ScGa2AlN4 [P-42m], Ge substituting for Al, 1 in 4; DFT-PBE (remark: doubtful); net magnetic moment of the simulation cell (spin only): 0.318 μB; maximum local spin moment: 0.008 μB
scheelite HfGeO$_{4}$, Sb-on-Ge substitution, 1 in every 4 substituted; DFT-PBE; net magnetic moment of the simulation cell (spin only): 0.993 μB; maximum local spin moment: 0.247 μB